{"compound": "low-density a-InGaZnO4 (ρ = 4.75 g/cm³)", "system": "Zn atom (bonded to 4 O; 3.52 Å from the defect) at an O vacancy holding one H (charge -1; as H on metal; the missing O was bonded to 1 In and 3 Zn; nearest metals Zn at 1.7 Å, In at 2.0 Å, Zn at 2.3 Å, Zn at 3.1 Å and Zn at 3.2 Å)", "method": "DFT (r2SCAN)", "remark": "not checked against measurements; a learned potential made the glass; it may ionize in a larger cell; metals trap two of the electrons, and in HSE06 such forms are almost never as stable as charge +1; without the cell's charged background, about 0.2 eV higher per unit of positive charge; with the core hole its sign may differ", "initial-state Zn 1s binding-energy shift (relative to its element's mean in the defect-free film) [eV]": 0.05, "initial-state Zn 1s binding-energy shift (relative to the same atom without the defect) [eV]": 0.18}